Computed values

When tetragonal In4BiSb3 in I4mm is calculated with LDA (remark: doubtful: it includes the strain energy of another functional's geometry), the enthalpy of mixing ΔH_mix from the P4/nmm end members InBi and InSb is 1.804 meV/atom.